[r2SCAN+rVV10] ZnV2O6 (001)/CaF2 (111) stack, fit 2: work of separation = 0.721 J/m², shortest distance across = 2.07 Å, interface dipole = 0.747 eV
[r2SCAN+rVV10] R-3m RbErO2(0001) on P-3m1 La2O3(0001): work of separation = 0.201 J/m², shortest distance across = 3.34 Å, interface dipole = -0.428 eV
[r2SCAN+rVV10] Sr2ZnN2 (110)/KI (110) stack: work of separation = 0.363 J/m², shortest distance across = 2.91 Å, interface dipole = 0.162 eV
[r2SCAN+rVV10] P-3m1 PtTe2(0001) on R-3m PtTe(0001): work of separation = 0.642 J/m², shortest distance across = 3.51 Å, contact potential = -0.337 eV
[r2SCAN+rVV10] MgTe (10-10)/Cu3PSe4 (010) stack: work of separation = 0.423 J/m², shortest distance across = 2.60 Å, interface dipole = 0.479 eV
[r2SCAN+rVV10] ThN (100)/InGaAs2 (001) [zincblende (100)] stack (remark: this method failed a lab check: work of separation): work of separation = 1.66 J/m²
[r2SCAN+rVV10] BaCu2S2 (100)/CaTiO3 (100) stack: work of separation = 1.34 J/m², shortest distance across = 2.52 Å, interface dipole = -1.03 eV
[r2SCAN+rVV10] tetragonal ZrO2 (100)/InSb (110) stack: work of separation = 0.742 J/m², shortest distance across = 2.19 Å, interface dipole = -1.25 eV
[r2SCAN+rVV10] ThRh3 (100)/CsBr (100) stack, fit 3 (remark: this method failed a lab check: work of separation): work of separation = 1.14 J/m²
[r2SCAN+rVV10] Fm-3m Al(110) on I4/mmm Bi2O2Se(103) (remark: this method failed a lab check: work of separation): work of separation = 1.26 J/m²
[r2SCAN+rVV10] BaTe (100)/hexagonal CdS (11-20) stack: work of separation = 0.815 J/m², shortest distance across = 2.94 Å, interface dipole = -1.74 eV
[r2SCAN+rVV10] Ca(111) on TaC(001) (rock salt structure): work of separation = 1.78 J/m², work of adhesion (at most twice the metal's surface energy) = 1.12 J/m², contact angle = 0 degrees, spacing = 2.44 Å